crystal	case	theory	remark	result
isolated slab with 6 metal-atom layers built from bulk ferroelectric Pca21 ZrO<sub>2</sub> in the (010) orientation	polar axis c, 2×1 cell, bare, doped with 2 N for O and 1 O vacancy per 54 Å² cell, dopants in the outermost cation layer	LDA on r²SCAN+rVV10 geometries	not checked against measurements	energy of solution of nitrogen from NH<sub>3</sub>, releasing H<sub>2</sub>O 2.501 eV per N; Δ(E<sub>vac</sub>,near − E<sub>vac</sub>,far) on doping (faces near to and far from the dopants) -0.97 eV
isolated slab with 6 metal-atom layers built from bulk ferroelectric Pca21 HfO<sub>2</sub> in the (001) orientation	polar axis c, 1×2 cell, with 2 × (OH⁻ added on the positive face and H⁺ added on the negative face), doped with 2 N for O and 1 O vacancy per 52 Å² cell, dopants in the outermost cation layer at the polarization's positive face	r²SCAN+rVV10	not checked against measurements; includes a lasting rearrangement of the host	energy of solution of nitrogen from NH<sub>3</sub>, releasing H<sub>2</sub>O 2.325 eV per N
substrate-free Hf<sub>0.5</sub>Zr<sub>0.5</sub>O<sub>2</sub> film 6 cation layers thick, cut parallel to the (001) plane of the monoclinic P21/c crystal	Hf and Zr in alternate planes, 2×1 cell, bare, doped with 1 N for O and 1 F for O per 53 Å² cell, dopants in the outermost cation layer at the face with the lower vacuum level before doping	LDA on r²SCAN+rVV10 geometries	not checked against measurements	N dopant solution energy vs. HF and NH<sub>3</sub> taken in and H<sub>2</sub>O expelled 0.876 eV per N; doping-induced shift in the vacuum-level offset (high-E<sub>vac</sub> side minus low-E<sub>vac</sub> side, as assigned before doping) 0.11 eV